Calculated properties

| formula | symmetry | theory | remark | energy of mixing from AuCoO2 and AuNiO2 in the R-3m structure [meV/atom] |
|---|---|---|---|---|
| monoclinic Au<sub>3</sub>CoNi<sub>2</sub>O<sub>6</sub> (gold cobalt nickel oxide) | C2/m, No. 12 | HISS | not the ground state; doubtful: the cell and its end members may not have kept one structure | -40.16 |
| monoclinic Au<sub>3</sub>Co<sub>2</sub>NiO<sub>6</sub> (gold cobalt nickel oxide) | C2/m, No. 12 | HSE06 | not the ground state; doubtful: the cell and its end members may not have kept one structure | -34.98 |